Simulation summary

An O atom (bonded to 2 In and 2 Zn; 2.65 Å from the defect) at interstitial H (charge +1; as a hydroxyl; nearest metals Ga at 2.5 Å, Zn at 2.6 Å, Ga at 2.7 Å, In at 2.7 Å and In at 2.8 Å) in amorphous In-Ga-Zn oxide (In:Ga:Zn = 1:1:2) was studied in DFT (r2SCAN) (remark: such values missed their lab check; a learned potential made the glass; includes a lasting rearrangement of the glass), where its C_Q (e²qQ/h) of ¹⁷O equals 1.73 MHz and its asymmetry parameter η of the electric field gradient tensor equals 0.47.
An O atom (bonded to 2 Ga and 1 Zn; 2.69 Å from the defect) at interstitial H (charge -1; as H on metal; nearest metals Ga at 1.6 Å, Ga at 2.0 Å, Ga at 2.5 Å, Ga at 3.1 Å and Zn at 3.4 Å) in amorphous Ga-Zn-O with Ga:Zn = 2:1 was studied in LAK on r2SCAN geometries (remark: such values missed their lab check; a learned potential made the glass; usually not the lowest form at this charge), where its C_Q (e²qQ/h) of ¹⁷O equals 5.15 MHz.
An O atom (of a hydroxyl; neighbours In at 2.21 Å (which has 6 O), In at 2.27 Å (5 O); H at 0.970 Å; 0.97 Å from the defect) at interstitial H (charge -1; as a hydroxyl; nearest metals Zn at 2.3 Å, In at 2.5 Å, In at 2.7 Å, In at 2.8 Å and In at 2.9 Å) in amorphous In-Zn-O with In:Zn = 2:1 was studied in LAK on r2SCAN geometries (remark: such values missed their lab check; a learned potential made the glass; it may ionize in a larger cell; metals trap two of the electrons, and in HSE06 such forms are almost never as stable as charge +1), where its C_Q (e²qQ/h) of ¹⁷O equals -6.52 MHz and its asymmetry parameter η of the electric field gradient tensor equals 0.56.
Within DFT (r2SCAN), an O atom (neighbours Zn at 1.92 Å (which has 4 O), Zn at 2.00 Å (5 O), In at 2.02 Å (4 O); 2.41 Å from the defect) at an O vacancy with one H 2.9 Å away (charge -1; as H on metal; the missing O was bonded to 1 Ga and 2 Zn; the metals nearest to the vacant site are Ga at 1.5 Å, Zn at 1.7 Å, Zn at 1.8 Å, Zn at 2.7 Å and Ga at 3.3 Å) in non-crystalline In–Ga–Zn oxide with [In]:[Ga]:[Zn] = 1:3:6 (remark: such values missed their lab check; a learned potential made the glass; metals trap two of the electrons, and in HSE06 such forms are almost never as stable as charge +1) is found to have a C_Q (e²qQ/h) of ¹⁷O of -4.97 MHz and an asymmetry parameter η of the electric field gradient tensor of 0.76.
Within HSE06 on r2SCAN geometries, an O atom (bonded to 1 In and 2 Ga at 1.84 to 2.15 Å) in amorphous In-Ga-Zn oxide (In:Ga:Zn = 1:4:1) (defect-free, quenched sample 4) (remark: such values missed their lab check; a learned potential made the glass) is found to have a C_Q (e²qQ/h) of ¹⁷O of 5.97 MHz.
Within HSE06 on r2SCAN geometries, an O atom (bonded to 1 In, 2 Ga and 1 Zn; 2.64 Å from the defect) at interstitial H (charge -1; as H on metal; nearest metals In at 1.8 Å, Ga at 1.9 Å, Ga at 2.3 Å, In at 2.6 Å and Ga at 3.7 Å) in non-crystalline In–Ga–Zn oxide with [In]:[Ga]:[Zn] = 3:2:1 (remark: such values missed their lab check; a learned potential made the glass; usually not the lowest form at this charge; includes a lasting rearrangement of the glass; the sign means little, as η is near 1) is found to have a C_Q (e²qQ/h) of ¹⁷O of -3.27 MHz.
An O atom (bonded to 2 In and 2 Zn; 2.67 Å from the defect) at an O vacancy (charge 0; the missing O was bonded to 3 In and 1 Zn; nearest metals In at 2.1 Å, Zn at 2.1 Å, In at 2.1 Å, In at 2.4 Å and In at 3.8 Å) in amorphous In-Zn-O with In:Zn = 5:1 was studied in LAK on r2SCAN geometries (remark: such values missed their lab check; a learned potential made the glass; it may ionize in a larger cell), where its C_Q (e²qQ/h) of ¹⁷O equals -2.29 MHz.
Within HSE06 on r2SCAN geometries, an O atom (bonded to 2 In and 2 Zn; 2.73 Å from the defect) at an O vacancy holding one H (charge -1; as H on metal; the missing O was bonded to 1 In, 1 Ga and 1 Zn; nearest metals Ga at 1.5 Å, Zn at 1.7 Å, In at 2.3 Å, Zn at 3.0 Å and Zn at 3.3 Å) in amorphous InGaZnO4 of low density (5.24 g/cm³) (remark: such values missed their lab check; a learned potential made the glass; it may ionize in a larger cell; metals trap two of the electrons, and in HSE06 such forms are almost never as stable as charge +1; the sign means little, as η is near 1) is found to have a C_Q (e²qQ/h) of ¹⁷O of -2.19 MHz.
Within DFT (r2SCAN), an O atom (bonded to 3 Ga at 1.85 to 1.91 Å) in non-crystalline In–Ga–Zn oxide with [In]:[Ga]:[Zn] = 2:3:1 (defect-free, quenched sample 5) (remark: such values missed their lab check; a learned potential made the glass) is found to have a C_Q (e²qQ/h) of ¹⁷O of 4.86 MHz and an asymmetry parameter η of the electric field gradient tensor of 0.54.
An O atom (bonded to 3 Ga at 1.85 to 1.92 Å) in amorphous In-Ga-O with In:Ga = 1:5 (defect-free, quenched sample 8) was studied in HSE06 on r2SCAN geometries (remark: such values missed their lab check; a learned potential made the glass), where its C_Q (e²qQ/h) of ¹⁷O equals 4.93 MHz.
Within HSE06 on r2SCAN geometries, an O atom (bonded to 2 Ga and 2 Zn; to 2 Ga and 1 Zn without the defect; 3.88 Å from the defect) at interstitial H (charge +1; as a hydroxyl; nearest metals Ga at 2.3 Å, Zn at 2.4 Å, Zn at 2.5 Å, Zn at 2.7 Å and Ga at 2.9 Å) in non-crystalline In–Ga–Zn oxide with [In]:[Ga]:[Zn] = 1:3:2 (remark: such values missed their lab check; a learned potential made the glass; includes a lasting rearrangement of the glass) is found to have a C_Q (e²qQ/h) of ¹⁷O of 2.21 MHz.
Within HSE06 on r2SCAN geometries, an O atom (bonded to 3 Ga; 3.56 Å from the defect) at an O vacancy holding one H (charge +1; as H on metal; the missing O was bonded to 3 Ga; nearest metals Ga at 1.8 Å, Ga at 2.1 Å, Ga at 2.9 Å, Ga at 3.1 Å and Ga at 3.7 Å) in amorphous Ga-Zn-O with Ga:Zn = 5:1 (remark: such values missed their lab check; a learned potential made the glass; includes a lasting rearrangement of the glass) is found to have a C_Q (e²qQ/h) of ¹⁷O of 6.15 MHz.